First-principles data

| crystal | system | method | remark | (+2/+1) charge transition level above the VBM of SnO [eV] |
|---|---|---|---|---|
| V_O near the amorphous-Al₂O₃/SnO(001) interface | a-Al₂O₃ side, 3.8 Å from interface 2, site with 3 Al nearest neighbors | r2SCAN+rVV10 | one site in one model; one charge is only metastable; a nearby site is lower; a lower state of another sort isn't counted; not converged with the cell's size; a lower structure may be missing; the same calculation in HSE06 missed its lab check | -1.33 |